At the HISS level, the (V_{O} + V_{O}) complex in low quartz (SiO2) (spin magnetic moments of 1 and 0 μB in charge states +1 and 0, respectively, metastable in charge state 0) (remark: one charge is never the lowest (negative U); such values missed their lab check) shows a free-to-bound emission linewidth at 0 K (electron capture in charge state +1) of 0.66 eV and a full width at half maximum of the emission band at 0 K for hole capture at charge 0 of 0.67 eV.